Relaxed structures from a DFT study of Fe on Nb's site at the 1/2⟨111⟩ edge dislocation in Nb (Im-3m)

They can include metastable forms and reference structures, such as a clean host or a free molecule. Learned potentials proposed many of the starting structures, and made any amorphous part.

The defect in the dipole's cell (FeNb413), relaxed in PBEsol with the first 233 atoms held:
414
Lattice="32.6508 0 0 0.5205 27.8185 -2.6723 0 0 8.0168" pbc="T T T"
Nb 3.41 17.716 -1.375
Nb 6.192 17.789 -1.361
Nb 11.954 26.943 -1.353
Nb 9.033 27.004 -1.351
Nb 8.995 17.804 -1.336
Nb 3.279 22.367 -1.34
Nb 6.155 22.422 -1.344
Nb 9.017 22.437 -1.348
Nb 32.827 26.71 -1.335
Nb 3.171 26.859 -1.346
Nb 6.121 26.969 -1.348
Nb 3.302 5.685 -0.053
Nb 6.39 5.885 -0.086
Nb 30.233 0.993 -0.014
Nb 0.581 1.146 -0.026
Nb 15.481 1.141 0.003
Nb 3.584 1.307 -0.032
Nb 12.477 1.31 0.004
Nb 6.557 1.438 -0.029
Nb 9.505 1.443 -0.002
Nb 21.5 5.403 -0.008
Nb 24.36 5.384 -0.013
Nb 27.224 5.407 -0.016
Nb 18.624 5.462 0.002
Nb 30.104 5.469 -0.021
Nb 0.351 5.561 -0.037
Nb 15.724 5.557 0.021
Nb 12.765 5.692 0.037
Nb 29.946 10.129 0.016
Nb 32.67 10.267 0.012
Nb 2.693 10.448 0
Nb 13.425 10.468 -0.014
Nb 5.356 10.669 -0.003
Nb 10.761 10.688 -0.009
Nb 8.059 10.792 -0.005
Nb 2.559 15.285 -0.034
Nb 5.293 15.411 -0.029
Nb 10.831 15.423 0.014
Nb 8.061 15.461 -0.008
Nb 2.405 20.04 -0.023
Nb 5.227 20.105 -0.019
Nb 8.063 20.132 -0.009
Nb 10.899 20.116 -0.001
Nb 2.25 24.59 0.007
Nb 5.172 24.683 -0.001
Nb 8.065 24.728 -0.011
Nb 10.952 24.707 -0.021
Nb 9.659 5.895 0.06
Nb 4.67 8.166 1.25
Nb 7.227 8.385 1.241
Nb 20.5 3.145 1.339
Nb 23.394 3.094 1.328
Nb 26.281 3.11 1.319
Nb 17.57 3.249 1.349
Nb 29.187 3.184 1.31
Nb 32.135 3.3 1.299
Nb 2.482 3.455 1.286
Nb 5.515 3.633 1.29
Nb 8.533 3.694 1.328
Nb 20.587 7.726 1.312
Nb 23.418 7.691 1.316
Nb 26.255 7.699 1.328
Nb 29.085 7.746 1.334
Nb 17.778 7.8 1.318
Nb 31.895 7.833 1.331
Nb 15.009 7.916 1.344
Nb 2.006 7.959 1.305
Nb 1.711 12.812 1.332
Nb 4.395 12.996 1.317
Nb 12.624 12.958 1.338
Nb 7.131 13.103 1.322
Nb 9.905 13.091 1.343
Nb 1.579 17.634 1.296
Nb 4.333 17.747 1.3
Nb 7.125 17.8 1.319
Nb 9.928 17.796 1.343
Nb 1.353 22.313 1.34
Nb 4.239 22.39 1.33
Nb 7.11 22.431 1.327
Nb 9.97 22.432 1.323
Nb 1.178 26.762 1.334
Nb 4.16 26.903 1.324
Nb 12.938 26.906 1.319
Nb 7.095 26.991 1.324
Nb 10.002 26.994 1.32
Nb 14.587 3.4 1.363
Nb 11.556 3.588 1.361
Nb 12.324 8.103 1.392
Nb 9.76 8.363 1.449
Nb 1.583 1.199 2.643
Nb 4.579 1.356 2.639
Nb 7.54 1.46 2.65
Nb 31.067 5.497 2.647
Nb 1.327 5.598 2.631
Nb 4.307 5.744 2.611
Nb 7.445 5.911 2.619
Nb 0.761 15.171 2.644
Nb 3.465 15.334 2.638
Nb 6.213 15.436 2.649
Nb 3.344 20.066 2.65
Nb 11.918 24.685 2.648
Nb 31.23 1.042 2.654
Nb 13.477 1.254 2.675
Nb 10.491 1.409 2.674
Nb 19.585 5.438 2.669
Nb 22.454 5.392 2.662
Nb 25.314 5.388 2.658
Nb 28.182 5.424 2.655
Nb 16.697 5.521 2.687
Nb 13.761 5.641 2.702
Nb 10.708 5.841 2.738
Nb 30.86 10.171 2.688
Nb 0.913 10.322 2.68
Nb 14.311 10.4 2.653
Nb 3.578 10.52 2.668
Nb 11.655 10.622 2.663
Nb 6.257 10.727 2.669
Nb 8.96 10.781 2.669
Nb 11.748 15.392 2.689
Nb 8.987 15.458 2.673
Nb 6.172 20.118 2.656
Nb 9.008 20.131 2.667
Nb 32.925 24.504 2.688
Nb 3.228 24.626 2.676
Nb 6.139 24.705 2.668
Nb 9.026 24.729 2.659
Nb 5.519 8.267 3.889
Nb 21.468 3.121 4.008
Nb 24.356 3.092 3.997
Nb 27.246 3.13 3.988
Nb 18.552 3.208 4.018
Nb 30.165 3.218 3.98
Nb 0.478 3.348 3.967
Nb 15.587 3.345 4.031
Nb 3.492 3.516 3.958
Nb 12.568 3.525 4.036
Nb 6.523 3.672 3.973
Nb 9.539 3.677 4.014
Nb 21.529 7.71 3.985
Nb 24.364 7.689 3.992
Nb 27.2 7.711 4.003
Nb 18.711 7.77 3.987
Nb 30.025 7.771 4.008
Nb 0.172 7.871 3.996
Nb 15.926 7.873 4.006
Nb 2.905 8.016 3.965
Nb 13.208 8.029 4.043
Nb 8.07 8.384 3.988
Nb 32.579 12.689 4.011
Nb 2.602 12.876 4
Nb 5.299 13.046 3.986
Nb 8.057 13.111 4.001
Nb 10.819 13.059 4.019
Nb 2.492 17.678 3.969
Nb 5.261 17.772 3.977
Nb 8.06 17.805 4
Nb 10.86 17.782 4.021
Nb 2.317 22.342 4.008
Nb 5.198 22.408 4.001
Nb 8.063 22.436 3.999
Nb 10.923 22.423 3.994
Nb 31.825 26.657 4.012
Nb 2.176 26.812 4.002
Nb 5.144 26.94 3.997
Nb 13.928 26.86 3.991
Nb 8.065 27.003 3.995
Nb 10.976 26.972 3.992
Nb 10.613 8.295 4.126
Nb 29.24 0.946 5.333
Nb 32.231 1.093 5.322
Nb 14.479 1.197 5.348
Nb 2.585 1.254 5.315
Nb 5.571 1.402 5.312
Nb 11.483 1.362 5.349
Nb 8.523 1.462 5.334
Nb 20.543 5.418 5.339
Nb 23.407 5.386 5.333
Nb 26.268 5.395 5.329
Nb 29.142 5.445 5.326
Nb 32.032 5.528 5.313
Nb 2.31 5.639 5.299
Nb 5.342 5.82 5.266
Nb 15.199 10.337 5.321
Nb 1.804 10.383 5.349
Nb 12.541 10.544 5.335
Nb 4.464 10.599 5.34
Nb 9.86 10.743 5.339
Nb 7.158 10.771 5.339
Nb 1.658 15.23 5.313
Nb 4.376 15.377 5.312
Nb 7.136 15.454 5.328
Nb 1.47 20.009 5.324
Nb 4.285 20.088 5.324
Nb 7.117 20.128 5.332
Nb 9.954 20.126 5.343
Nb 4.203 24.656 5.346
Nb 7.102 24.72 5.337
Nb 9.988 24.722 5.328
Nb 17.661 5.49 5.352
Nb 14.746 5.596 5.37
Nb 11.752 5.76 5.393
Nb 8.58 5.912 5.356
Nb 31.768 10.217 5.36
Nb 9.91 15.445 5.353
Nb 1.266 24.55 5.356
Nb 31.147 3.257 6.648
Nb 1.477 3.4 6.634
Nb 4.504 3.579 6.631
Nb 3.794 8.084 6.621
Nb 6.368 8.347 6.551
Nb 22.432 3.104 6.676
Nb 25.318 3.097 6.667
Nb 19.529 3.174 6.687
Nb 28.215 3.155 6.657
Nb 16.581 3.294 6.699
Nb 13.58 3.459 6.709
Nb 10.547 3.64 6.699
Nb 7.53 3.692 6.659
Nb 19.647 7.746 6.658
Nb 22.473 7.699 6.658
Nb 25.31 7.691 6.669
Nb 28.143 7.726 6.677
Nb 16.848 7.834 6.669
Nb 30.961 7.8 6.679
Nb 1.093 7.912 6.66
Nb 14.101 7.968 6.701
Nb 8.903 8.386 6.742
Nb 0.82 12.751 6.68
Nb 3.497 12.938 6.667
Nb 11.725 13.014 6.689
Nb 6.211 13.083 6.66
Nb 8.982 13.107 6.681
Nb 11.458 8.194 6.768
Nb 27.943 17.241 -1.355
Nb 19.893 17.285 -1.354
Nb 30.614 17.432 -1.368
Nb 0.662 17.588 -1.376
Nb 23.897 21.886 -1.39
Nb 20.733 22.021 -1.389
Nb 17.707 22.229 -1.374
Nb 14.771 22.346 -1.365
Nb 11.883 22.414 -1.353
Nb 20.94 26.443 -1.35
Nb 17.948 26.627 -1.358
Nb 14.937 26.804 -1.356
Nb 22.571 17.075 -1.348
Nb 25.258 17.088 -1.348
Nb 17.236 17.504 -1.335
Nb 14.544 17.664 -1.321
Nb 11.789 17.765 -1.319
Nb 27.113 22.001 -1.301
Nb 30.123 22.162 -1.318
Nb 33.041 22.274 -1.328
Nb 23.884 26.346 -1.34
Nb 26.84 26.416 -1.323
Nb 29.827 26.557 -1.326
Nb 21.791 19.463 -0.071
Nb 21.436 0.848 0.002
Nb 24.342 0.809 -0.004
Nb 27.266 0.872 -0.01
Nb 18.489 0.968 0.002
Nb 21.579 10.049 -0.039
Nb 24.376 10.021 -0.018
Nb 27.174 10.047 0.003
Nb 18.809 10.136 -0.043
Nb 16.092 10.278 -0.031
Nb 24.393 14.728 -0.019
Nb 21.63 14.775 -0.036
Nb 27.131 14.791 -0.012
Nb 18.912 14.933 -0.026
Nb 29.825 14.946 -0.02
Nb 16.247 15.134 0
Nb 32.508 15.118 -0.028
Nb 13.564 15.306 0.015
Nb 19.232 19.793 -0.04
Nb 29.508 19.798 0.013
Nb 32.252 19.93 -0.013
Nb 16.511 19.967 -0.013
Nb 13.719 20.069 -0.001
Nb 22.902 24.107 -0.021
Nb 25.91 24.146 0.006
Nb 19.883 24.268 -0.038
Nb 28.935 24.3 0.026
Nb 16.853 24.478 -0.044
Nb 31.938 24.459 0.02
Nb 13.874 24.627 -0.033
Nb 24.295 19.483 0.071
Nb 26.863 19.586 0.087
Nb 20.696 12.443 1.29
Nb 23.458 12.375 1.306
Nb 26.227 12.396 1.327
Nb 28.973 12.486 1.34
Nb 17.975 12.584 1.299
Nb 31.679 12.637 1.338
Nb 15.297 12.769 1.318
Nb 23.439 17.097 1.345
Nb 26.14 17.149 1.316
Nb 20.762 17.177 1.32
Nb 28.828 17.322 1.316
Nb 18.122 17.444 1.339
Nb 31.509 17.488 1.304
Nb 15.444 17.618 1.349
Nb 21.844 21.858 1.273
Nb 25.124 21.953 1.345
Nb 18.695 22.164 1.292
Nb 15.73 22.313 1.299
Nb 12.838 22.398 1.315
Nb 21.93 26.386 1.322
Nb 24.865 26.354 1.342
Nb 18.955 26.555 1.32
Nb 30.829 26.61 1.344
Nb 15.942 26.744 1.318
Nb 12.708 17.738 1.355
Nb 28.154 22.074 1.372
Nb 31.097 22.204 1.353
Nb 27.831 26.463 1.351
Nb 22.509 10.035 2.639
Nb 19.728 10.102 2.628
Nb 16.99 10.228 2.635
Nb 22.542 14.744 2.641
Nb 19.818 14.879 2.643
Nb 30.718 15.007 2.648
Fe 22.606 19.262 2.605
Nb 20.222 19.707 2.606
Nb 17.449 19.929 2.644
Nb 20.91 24.179 2.627
Nb 17.862 24.412 2.626
Nb 14.858 24.585 2.637
Nb 22.408 0.825 2.673
Nb 25.312 0.823 2.667
Nb 19.48 0.915 2.676
Nb 28.249 0.907 2.664
Nb 16.492 1.076 2.678
Nb 25.309 10.025 2.662
Nb 28.102 10.072 2.68
Nb 25.303 14.742 2.655
Nb 28.029 14.845 2.657
Nb 17.14 15.076 2.667
Nb 14.463 15.256 2.684
Nb 24.98 19.505 2.73
Nb 27.67 19.685 2.714
Nb 30.391 19.851 2.673
Nb 0.526 19.97 2.654
Nb 14.657 20.044 2.668
Nb 11.843 20.107 2.672
Nb 23.895 24.089 2.666
Nb 26.917 24.19 2.702
Nb 29.943 24.359 2.703
Nb 22.797 21.781 3.86
Nb 19.7 22.111 3.939
Nb 21.612 12.413 3.969
Nb 24.381 12.372 3.988
Nb 27.148 12.416 4.004
Nb 18.88 12.536 3.966
Nb 29.881 12.532 4.011
Nb 16.19 12.708 3.983
Nb 13.518 12.897 4.004
Nb 24.379 17.048 3.982
Nb 21.691 17.176 3.963
Nb 27.05 17.187 3.978
Nb 19.014 17.373 3.994
Nb 29.718 17.377 3.978
Nb 32.411 17.54 3.97
Nb 16.345 17.571 4.012
Nb 13.63 17.704 4.026
Nb 29.141 22.121 4.04
Nb 32.074 22.238 4.022
Nb 16.714 22.273 3.962
Nb 13.803 22.375 3.983
Nb 22.903 26.356 4
Nb 25.844 26.373 4.021
Nb 19.953 26.498 3.995
Nb 28.822 26.504 4.021
Nb 16.945 26.688 3.987
Nb 26.088 21.932 4.055
Nb 20.952 19.619 5.216
Nb 23.374 0.811 5.342
Nb 26.286 0.845 5.336
Nb 20.461 0.875 5.349
Nb 17.494 1.018 5.349
Nb 23.441 10.023 5.318
Nb 26.243 10.032 5.34
Nb 20.649 10.072 5.301
Nb 17.895 10.179 5.304
Nb 23.46 14.728 5.323
Nb 20.717 14.824 5.31
Nb 26.226 14.753 5.334
Nb 28.931 14.889 5.326
Nb 18.031 15.007 5.331
Nb 31.613 15.061 5.318
Nb 15.358 15.196 5.35
Nb 23.47 19.392 5.275
Nb 18.335 19.868 5.294
Nb 31.328 19.89 5.335
Nb 15.585 20.011 5.333
Nb 12.782 20.091 5.344
Nb 21.897 24.138 5.308
Nb 24.893 24.109 5.335
Nb 18.875 24.347 5.303
Nb 15.859 24.535 5.305
Nb 12.896 24.66 5.316
Nb 29.025 10.099 5.355
Nb 12.658 15.354 5.362
Nb 26.006 19.5 5.429
Nb 28.602 19.735 5.362
Nb 27.927 24.237 5.373
Nb 30.946 24.408 5.37
Nb 22.535 12.393 6.645
Nb 19.781 12.48 6.635
Nb 17.08 12.644 6.649
Nb 25.311 12.372 6.667
Nb 28.064 12.444 6.681
Nb 30.782 12.58 6.684
Nb 14.407 12.831 6.668

The defect in the dipole's cell (FeNb413), relaxed in PBEsol with the first 234 atoms held:
414
Lattice="32.6508 0 0 0.5205 27.8185 -2.6723 0 0 8.0168" pbc="T T T"
Nb 3.41 17.716 -1.375
Nb 6.192 17.789 -1.361
Nb 11.879 22.409 -1.353
Nb 14.924 26.809 -1.356
Nb 11.954 26.943 -1.353
Nb 9.033 27.004 -1.351
Nb 8.995 17.804 -1.336
Nb 11.789 17.762 -1.32
Nb 3.279 22.367 -1.34
Nb 6.155 22.422 -1.344
Nb 9.017 22.437 -1.348
Nb 32.827 26.71 -1.335
Nb 3.171 26.859 -1.346
Nb 6.121 26.969 -1.348
Nb 3.302 5.685 -0.053
Nb 6.39 5.885 -0.086
Nb 30.233 0.993 -0.014
Nb 0.581 1.146 -0.026
Nb 15.481 1.141 0.003
Nb 3.584 1.307 -0.032
Nb 12.477 1.31 0.004
Nb 6.557 1.438 -0.029
Nb 9.505 1.443 -0.002
Nb 21.5 5.403 -0.008
Nb 24.36 5.384 -0.013
Nb 27.224 5.407 -0.016
Nb 18.624 5.462 0.002
Nb 30.104 5.469 -0.021
Nb 0.351 5.561 -0.037
Nb 15.724 5.557 0.021
Nb 12.765 5.692 0.037
Nb 16.091 10.279 -0.03
Nb 32.67 10.267 0.012
Nb 2.693 10.448 0
Nb 13.425 10.468 -0.014
Nb 5.356 10.669 -0.003
Nb 10.761 10.688 -0.009
Nb 8.059 10.792 -0.005
Nb 2.559 15.285 -0.034
Nb 5.293 15.411 -0.029
Nb 10.831 15.423 0.014
Nb 8.061 15.461 -0.008
Nb 2.405 20.04 -0.023
Nb 5.227 20.105 -0.019
Nb 8.063 20.132 -0.009
Nb 10.899 20.116 -0.001
Nb 2.25 24.59 0.007
Nb 5.172 24.683 -0.001
Nb 8.065 24.728 -0.011
Nb 10.952 24.707 -0.021
Nb 9.659 5.895 0.06
Nb 4.67 8.166 1.25
Nb 7.227 8.385 1.241
Nb 20.5 3.145 1.339
Nb 23.394 3.094 1.328
Nb 26.281 3.11 1.319
Nb 17.57 3.249 1.349
Nb 29.187 3.184 1.31
Nb 32.135 3.3 1.299
Nb 2.482 3.455 1.286
Nb 5.515 3.633 1.29
Nb 8.533 3.694 1.328
Nb 20.587 7.726 1.312
Nb 23.418 7.691 1.316
Nb 26.255 7.699 1.328
Nb 29.085 7.746 1.334
Nb 17.778 7.8 1.318
Nb 31.895 7.833 1.331
Nb 15.009 7.916 1.344
Nb 2.006 7.959 1.305
Nb 1.711 12.812 1.332
Nb 4.395 12.996 1.317
Nb 12.624 12.958 1.338
Nb 7.131 13.103 1.322
Nb 9.905 13.091 1.343
Nb 4.333 17.747 1.3
Nb 7.125 17.8 1.319
Nb 9.928 17.796 1.343
Nb 4.239 22.39 1.33
Nb 7.11 22.431 1.327
Nb 9.97 22.432 1.323
Nb 1.178 26.762 1.334
Nb 4.16 26.903 1.324
Nb 12.938 26.906 1.319
Nb 7.095 26.991 1.324
Nb 10.002 26.994 1.32
Nb 14.587 3.4 1.363
Nb 11.556 3.588 1.361
Nb 12.324 8.103 1.392
Nb 9.76 8.363 1.449
Nb 1.583 1.199 2.643
Nb 4.579 1.356 2.639
Nb 7.54 1.46 2.65
Nb 31.067 5.497 2.647
Nb 1.327 5.598 2.631
Nb 4.307 5.744 2.611
Nb 7.445 5.911 2.619
Nb 3.465 15.334 2.638
Nb 6.213 15.436 2.649
Nb 3.344 20.066 2.65
Nb 11.918 24.685 2.648
Nb 31.23 1.042 2.654
Nb 16.484 1.085 2.673
Nb 13.477 1.254 2.675
Nb 10.491 1.409 2.674
Nb 19.585 5.438 2.669
Nb 22.454 5.392 2.662
Nb 25.314 5.388 2.658
Nb 28.182 5.424 2.655
Nb 16.697 5.521 2.687
Nb 13.761 5.641 2.702
Nb 10.708 5.841 2.738
Nb 30.86 10.171 2.688
Nb 0.913 10.322 2.68
Nb 14.311 10.4 2.653
Nb 3.578 10.52 2.668
Nb 11.655 10.622 2.663
Nb 6.257 10.727 2.669
Nb 8.96 10.781 2.669
Nb 11.748 15.392 2.689
Nb 8.987 15.458 2.673
Nb 6.172 20.118 2.656
Nb 9.008 20.131 2.667
Nb 11.842 20.102 2.672
Nb 3.228 24.626 2.676
Nb 6.139 24.705 2.668
Nb 9.026 24.729 2.659
Nb 5.519 8.267 3.889
Nb 21.468 3.121 4.008
Nb 24.356 3.092 3.997
Nb 27.246 3.13 3.988
Nb 18.552 3.208 4.018
Nb 30.165 3.218 3.98
Nb 0.478 3.348 3.967
Nb 15.587 3.345 4.031
Nb 3.492 3.516 3.958
Nb 12.568 3.525 4.036
Nb 6.523 3.672 3.973
Nb 9.539 3.677 4.014
Nb 21.529 7.71 3.985
Nb 24.364 7.689 3.992
Nb 27.2 7.711 4.003
Nb 18.711 7.77 3.987
Nb 30.025 7.771 4.008
Nb 0.172 7.871 3.996
Nb 15.926 7.873 4.006
Nb 2.905 8.016 3.965
Nb 13.208 8.029 4.043
Nb 8.07 8.384 3.988
Nb 2.602 12.876 4
Nb 13.518 12.897 4.004
Nb 5.299 13.046 3.986
Nb 8.057 13.111 4.001
Nb 10.819 13.059 4.019
Nb 2.492 17.678 3.969
Nb 5.261 17.772 3.977
Nb 8.06 17.805 4
Nb 10.86 17.782 4.021
Nb 2.317 22.342 4.008
Nb 5.198 22.408 4.001
Nb 8.063 22.436 3.999
Nb 10.923 22.423 3.994
Nb 2.176 26.812 4.002
Nb 5.144 26.94 3.997
Nb 13.928 26.86 3.991
Nb 8.065 27.003 3.995
Nb 10.976 26.972 3.992
Nb 10.613 8.295 4.126
Nb 29.24 0.946 5.333
Nb 32.231 1.093 5.322
Nb 14.479 1.197 5.348
Nb 2.585 1.254 5.315
Nb 5.571 1.402 5.312
Nb 11.483 1.362 5.349
Nb 8.523 1.462 5.334
Nb 20.543 5.418 5.339
Nb 23.407 5.386 5.333
Nb 26.268 5.395 5.329
Nb 29.142 5.445 5.326
Nb 32.032 5.528 5.313
Nb 2.31 5.639 5.299
Nb 5.342 5.82 5.266
Nb 15.199 10.337 5.321
Nb 1.804 10.383 5.349
Nb 12.541 10.544 5.335
Nb 4.464 10.599 5.34
Nb 9.86 10.743 5.339
Nb 7.158 10.771 5.339
Nb 1.658 15.23 5.313
Nb 4.376 15.377 5.312
Nb 7.136 15.454 5.328
Nb 4.285 20.088 5.324
Nb 7.117 20.128 5.332
Nb 9.954 20.126 5.343
Nb 4.203 24.656 5.346
Nb 7.102 24.72 5.337
Nb 9.988 24.722 5.328
Nb 12.888 24.658 5.317
Nb 17.661 5.49 5.352
Nb 14.746 5.596 5.37
Nb 11.752 5.76 5.393
Nb 8.58 5.912 5.356
Nb 31.768 10.217 5.36
Nb 9.91 15.445 5.353
Nb 12.66 15.353 5.362
Nb 1.266 24.55 5.356
Nb 31.147 3.257 6.648
Nb 1.477 3.4 6.634
Nb 4.504 3.579 6.631
Nb 3.794 8.084 6.621
Nb 6.368 8.347 6.551
Nb 22.432 3.104 6.676
Nb 25.318 3.097 6.667
Nb 19.529 3.174 6.687
Nb 28.215 3.155 6.657
Nb 16.581 3.294 6.699
Nb 13.58 3.459 6.709
Nb 10.547 3.64 6.699
Nb 7.53 3.692 6.659
Nb 19.647 7.746 6.658
Nb 22.473 7.699 6.658
Nb 25.31 7.691 6.669
Nb 28.143 7.726 6.677
Nb 16.848 7.834 6.669
Nb 30.961 7.8 6.679
Nb 1.093 7.912 6.66
Nb 14.101 7.968 6.701
Nb 8.903 8.386 6.742
Nb 0.82 12.751 6.68
Nb 3.497 12.938 6.667
Nb 11.725 13.014 6.689
Nb 6.211 13.083 6.66
Nb 8.982 13.107 6.681
Nb 11.458 8.194 6.768
Nb 22.597 17.124 -1.378
Nb 25.287 17.054 -1.363
Nb 27.943 17.251 -1.371
Nb 30.611 17.438 -1.373
Nb 0.664 17.591 -1.377
Nb 23.807 21.761 -1.433
Nb 20.681 22.064 -1.396
Nb 17.682 22.233 -1.381
Nb 14.764 22.346 -1.364
Nb 20.944 26.451 -1.35
Nb 17.942 26.634 -1.358
Nb 19.909 17.314 -1.347
Nb 17.248 17.519 -1.332
Nb 14.548 17.663 -1.319
Nb 27.106 21.991 -1.313
Nb 30.125 22.162 -1.317
Nb 33.042 22.275 -1.33
Nb 23.885 26.337 -1.341
Nb 26.829 26.4 -1.326
Nb 29.819 26.55 -1.328
Nb 21.823 19.545 -0.14
Nb 21.441 0.845 0.002
Nb 24.344 0.808 -0.007
Nb 27.265 0.87 -0.011
Nb 18.489 0.968 0.001
Nb 21.575 10.049 -0.04
Nb 24.375 10.018 -0.018
Nb 27.174 10.046 0.003
Nb 18.806 10.138 -0.042
Nb 29.944 10.134 0.012
Nb 24.382 14.715 -0.014
Nb 21.624 14.778 -0.034
Nb 27.138 14.784 -0.009
Nb 18.926 14.948 -0.015
Nb 29.828 14.946 -0.024
Nb 16.255 15.139 0.002
Nb 32.506 15.121 -0.03
Nb 13.566 15.308 0.017
Nb 24.323 19.378 -0.014
Nb 19.239 19.815 -0.05
Nb 29.5 19.796 -0.003
Nb 32.251 19.933 -0.019
Nb 16.512 19.971 -0.013
Nb 13.721 20.065 0
Nb 22.888 24.103 -0.025
Nb 25.891 24.123 -0.003
Nb 19.872 24.289 -0.035
Nb 28.93 24.29 0.024
Nb 16.846 24.486 -0.041
Nb 31.939 24.458 0.019
Nb 13.87 24.627 -0.03
Nb 26.86 19.576 0.051
Nb 20.69 12.439 1.292
Nb 23.456 12.375 1.308
Nb 26.233 12.384 1.331
Nb 28.976 12.484 1.338
Nb 17.976 12.589 1.302
Nb 31.68 12.637 1.337
Nb 15.299 12.77 1.318
Nb 23.472 17.034 1.323
Nb 26.163 17.124 1.317
Nb 20.788 17.22 1.323
Nb 28.833 17.311 1.309
Nb 18.135 17.446 1.339
Nb 31.507 17.491 1.298
Nb 1.57 17.636 1.295
Nb 24.989 21.886 1.325
Nb 21.751 21.956 1.288
Nb 28.125 22.064 1.348
Nb 18.68 22.184 1.305
Nb 31.099 22.203 1.346
Nb 1.354 22.308 1.337
Nb 15.732 22.312 1.306
Nb 12.84 22.394 1.317
Nb 24.867 26.346 1.335
Nb 21.929 26.399 1.323
Nb 27.829 26.455 1.347
Nb 18.945 26.572 1.314
Nb 30.827 26.607 1.343
Nb 15.933 26.751 1.314
Nb 15.456 17.618 1.352
Nb 12.715 17.736 1.355
Nb 22.508 10.031 2.639
Nb 19.726 10.1 2.629
Nb 16.99 10.228 2.637
Nb 22.543 14.739 2.64
Nb 19.811 14.878 2.646
Nb 30.718 15.006 2.648
Nb 0.752 15.178 2.641
Nb 22.669 19.404 2.612
Nb 20.133 19.73 2.629
Nb 20.884 24.211 2.642
Nb 17.844 24.425 2.629
Nb 14.851 24.588 2.638
Nb 22.411 0.825 2.671
Nb 25.314 0.816 2.664
Nb 19.479 0.922 2.672
Nb 28.249 0.905 2.661
Nb 25.31 10.023 2.663
Nb 28.103 10.069 2.68
Nb 25.312 14.729 2.66
Nb 28.035 14.836 2.656
Nb 17.143 15.076 2.671
Nb 14.467 15.255 2.685
Nb 27.728 19.672 2.718
Nb 17.436 19.924 2.66
Nb 30.412 19.853 2.67
Nb 0.53 19.97 2.652
Nb 14.655 20.038 2.672
Nb 23.898 24.088 2.659
Nb 26.906 24.179 2.68
Nb 29.934 24.352 2.695
Nb 32.929 24.506 2.686
Nb 25.161 19.473 2.78
Nb 21.611 12.411 3.966
Nb 24.381 12.367 3.988
Nb 27.147 12.417 4.006
Nb 18.875 12.534 3.971
Nb 29.88 12.532 4.012
Nb 16.189 12.71 3.987
Nb 32.573 12.697 4.007
Nb 21.66 17.119 3.999
Nb 24.346 17.081 4.019
Nb 27.046 17.198 3.985
Nb 19.021 17.385 4.014
Nb 29.718 17.387 3.98
Nb 32.406 17.543 3.971
Nb 16.352 17.569 4.021
Nb 13.63 17.703 4.027
Nb 22.89 21.799 3.975
Nb 26.123 21.977 4.028
Nb 19.677 22.116 3.97
Nb 29.139 22.12 4.034
Nb 32.07 22.242 4.019
Nb 16.696 22.275 3.971
Nb 13.797 22.372 3.985
Nb 22.915 26.354 3.996
Nb 25.847 26.372 4.014
Nb 19.952 26.502 3.991
Nb 28.824 26.504 4.019
Nb 16.941 26.689 3.988
Nb 31.828 26.66 4.013
Nb 23.379 0.813 5.342
Nb 26.287 0.84 5.336
Nb 20.463 0.877 5.347
Nb 17.491 1.022 5.347
Nb 23.441 10.024 5.319
Nb 26.242 10.033 5.342
Nb 20.649 10.073 5.302
Nb 17.894 10.182 5.305
Nb 23.462 14.72 5.32
Nb 20.72 14.828 5.315
Nb 26.221 14.755 5.333
Nb 28.929 14.897 5.324
Nb 18.036 15.02 5.337
Nb 31.611 15.067 5.317
Fe 23.49 19.204 5.313
Nb 21.126 19.646 5.273
Nb 18.374 19.884 5.316
Nb 31.314 19.898 5.332
Nb 1.461 20.005 5.322
Nb 15.592 20.009 5.34
Nb 12.785 20.087 5.345
Nb 21.906 24.134 5.309
Nb 24.882 24.085 5.346
Nb 18.857 24.359 5.299
Nb 15.841 24.54 5.307
Nb 29.026 10.101 5.355
Nb 15.363 15.201 5.353
Nb 25.85 19.537 5.403
Nb 28.562 19.753 5.359
Nb 27.916 24.234 5.371
Nb 30.942 24.409 5.368
Nb 22.53 12.387 6.647
Nb 19.784 12.49 6.639
Nb 25.305 12.374 6.67
Nb 28.065 12.445 6.681
Nb 17.083 12.65 6.652
Nb 30.783 12.583 6.682
Nb 14.41 12.835 6.67
